We ran r²SCAN on cubic Si (silicon) (space group Fd-3m, cubic) (pure shear stress on the (110) plane in the [1-10] direction) and found that its Si–Si distance for the most elongated Si–Si neighbor pair under 38.5% shear strain is 2.391 Å and its Si–Si distance for the most elongated Si–Si neighbor pair under 42% shear strain is 2.395 Å.